compound & case & method & closest zinc–oxygen distance, charge state 0 [Å] & Zn displacement from the ideal lattice site, charge state 0 [Å] \\
\hline
rhombohedral BaTiO$_3$ & Zn$_{Ba}$ defect & HSE & 2.03 & 1.14 \\